Simulation summary

hexagonal CrPdP (space group #189), (10-10) slab, 10.9 Å thick film; HISS; WF 4.46 eV